Calculated properties

## pristine (001) facet of m-HfO₂, surface Hf atom (bonded to 6 O, and to Cl of the adsorbate; 1.0 Å below the adsorbate-free surface's top heavy atom) beside reacted MoO2Cl2 (split into ClMoO2 (on Hf and O) and Cl (on Hf)), coverage 0.95 per nm²
HSE06 ΔSCF on r2SCAN+rVV10 geometries results
remark: its lab check passed, but had no case like this; the surface is metastable, as it has a lower form; its calibration, in a metal, may not carry over; other products may be lower; less sure for a transition metal in a compound
BE(Hf 4f7/2) relative to E_vac of the surface prior to adsorption (single-line experimental calibration): 21.98 eV